Computed values

monoclinic hafnium dioxide in P2_1/c, Li at an interstitial site (Li_i), net spin 1 μB at charge 0 and 0 μB at charge -1 by HSE06 + one-dimensional multiphonon theory (remark: one charge is never the lowest (negative U); near or past the s-wave limit, so it only shows fast capture; such values missed their lab check badly, and real capture can be far faster) → direct multiphonon-emission cross section for conduction-band electron capture at 300 K, q = 0 2.9e-15 cm², direct multiphonon-emission cross section for conduction-band electron capture at 150 K, q = 0 2.4e-15 cm², direct multiphonon-emission cross section for conduction-band electron capture at 450 K, q = 0 3.4e-15 cm², electron capture coefficient Cn at 300 K by direct multiphonon capture, initial charge state 0 2.7e-08 cm³/s, apparent activation energy for thermally activated electron capture, from σn(T) near 300 K, capture at charge 0 0.01 eV